At the WC level, VCrB7C [Pm, #6] (+2.25% biaxial strain in the (001) plane) shows a DOS near E_F (about ±0.2 eV) of 0.154 states/eV per atom, a total energy per atom referenced to zero strain of 14.53 meV/atom and a mean in-plane stress σ_∥ (positive = tensile) of 12.95 GPa. According to DFT-LDA, CoTe [P63/mmc, #194] (at 2 GPa) has a DOS near E_F (about ±0.2 eV) of 0.762 states/eV per atom and an average Fermi velocity of 3.631 10⁵ m/s. According to GGA-PBEsol, a sheet of TiTaS2Te2 (on the lattice of HfTaS2Te2) has a DOS near E_F (about ±0.2 eV) of 0.612 states/eV per atom. At the r2SCAN meta-GGA level, WTi2VSi4 [Pmm2, #25] (-2.25% biaxial strain in the (001) plane) shows a DOS near E_F (about ±0.2 eV) of 0.539 states/eV per atom.